Calculations on Ru4SiPd in P-6m2 with PET-OMat-S (machine-learned potential) yield an average volume per atom of 14 Å³/atom.
With PBE, we obtain for CoPd2Sb in P-3m1 a lattice constant a of 4.349 angstrom and a unit-cell parameter c of 8.211 angstrom.
With PBE, we obtain for CuZn5O6 in Cm an average volume per atom of 12 Å³/atom.
With revTPSS, we obtain for Na2PbSnO4 in P-6m2 a density of states within about 0.2 eV of the Fermi energy of 0.107 states/eV per atom.